DFT results

Calculations on gaseous AgCp⁺ (doublet, cation of: (cyclopentadienyl)silver) with ωB97X-D3(BJ) yield a shortest central atom–ligand distance d(Ag–C) of 2.341 Å and a max. central atom-ligand distance d(Ag-C) of 3.443 Å.